Simulation summary

At the PBEsol level, Ni4BSi (space group P4/mmm) shows a formation enthalpy of -0.33 eV per atom.

At the DD-RSH-CAM level, Zn4SSe3 (space group Pmn2_1) shows a calculated bandgap energy of 3.12 eV.